Simulation summary

PBEsol gives NiAs-type SnCu (No. 194) a theoretical electronic band gap of 0.0 eV.
r2SCAN predicts that CaZn2SnSi (I-4m2) has a ρ_0λ along c of 127.6 10⁻¹⁶ Ω m².
PBEsol predicts that Er₂BiTe (No. 166) (constrained to the Y₂BiTe lattice) has a mean density of states in a window of roughly ±0.2 eV centred on E_F of 3.759 states/eV per atom, a mean magnitude of the group velocity on the Fermi surface of 0.363 10⁵ m/s, an electron spin polarization in an energy window around E_F of -96.86 % and a maximum local spin moment of 2.485 μB.
HSE06 gives Zr₄GaZnC₂ (No. 187) a mean density of states in a window of roughly ±0.2 eV centred on E_F of 0.455 states/eV per atom, a Voigt–Reuss–Hill shear modulus of 58.83 GPa, a VRH Young's modulus of 152.4 GPa, an elastic stiffness c11 of 273.2 GPa, an elastic stiffness c12 of 78.18 GPa and an elastic stiffness c13 of 57.21 GPa.
optB88-vdW gives LaPd₂Si (No. 166) a ΔE_f of -0.8 eV atom⁻¹.
PBEsol predicts that InB₃N₄ (No. 215) (12 GPa) has a minimum optical phonon frequency ω_min at the Γ point (imaginary modes negative) of 275.2 cm-1, an average lattice thermal conductivity at 300 K of 27.95 W/mK and an isotopically pure lattice thermal conductivity κ_pure at 300 K, averaged over x, y and z of 28.40 W/mK.
PBEsol+D3(BJ) predicts that KNa2AsO4 (I-42m) has a theoretical direct band gap of 3.918 eV.
PET-MAD-S 1.6 (machine-learned potential) predicts that BaCuIn (P-6m2) (remark: without LO-TO splitting) has an ω_max(Γ) of 149 cm-1.